We ran GGA-PBE on monoclinic La₃Y₃Nb₂O₁₄ (C2, #5) (remark: doubtful: it includes the strain energy of another functional's geometry) and found that its ΔH_mix relative to La₃NbO₇ (Cmcm) and Y₃NbO₇ (Cmcm) is 4.448 meV per atom. When La2YNbO7 (Ama2) is calculated with DFT-LDA (remark: doubtful: the cell and its end members may not have kept one structure), the ΔH_mix relative to La₃NbO₇ (Cmcm) and Y₃NbO₇ (Cmcm) is -14.52 meV per atom.